At the DFT (PBEsol) level, VMo2HfC4 (I4/mmm) shows an electronic DOS in a window of about ±0.2 eV centered on the Fermi energy of 0.516 states/eV per atom, a modulus of rigidity (Hill average) of 192.3 GPa, a Hill-averaged Young's modulus of 480.3 GPa, a c11 of 666.4 GPa, a c12 of 136.8 GPa and a c13 of 140.0 GPa.
At the DFT (LDA) level, Heusler MgNi2Sb shows an electronic DOS in a window of about ±0.2 eV centered on the Fermi energy of 0.393 states/eV per atom and an avg. Fermi velocity v_F of 6.617 10⁵ m/s.
At the SevenNet-0 (machine-learned potential) level, Al4AsBi3 (P-43m) shows a ΔH_f of -0.05 eV/atom.
According to DFT (r2SCAN), Al2B4N3P3 (C222) (+3% uniaxial strain along [100]) has a calculated E_g^dir of 0.933 eV.